Calculated properties

PBEsol + Landauer transport run on W at the (20-21)[1-210] symmetric tilt grain boundary in hcp Ru, substituting for Ru, 4.18 solute atoms per nm² (remark: the same calculation in r2SCAN missed its lab check on pure metals' clean boundaries; may not be converged) finished: excess specific resistance relative to the clean boundary = 0.091 fΩ m², RA product = 0.563 fΩ m², mean reflection coefficient for electrons = 45.7 %, area-normalised Landauer conductance, G/A = 0.8115 ×10¹⁵ S/m²
PBEsol on HSE06 geometries run on zinc-blende SiGe (F-43m), H_i defect, an ordered alloy, charge 0, spin 1/2, about C3v symmetry, nucleus: Si with 1 H at 1.58 Å and 4 Ge at 2.39 to 2.75 Å, 2.75 Å from the atom with the most spin (remark: this charge is never the stable one; probably depends on the cell's size; sensitive to the k-mesh) finished: spin density integrated over the atom's Voronoi cell = 0.021 electrons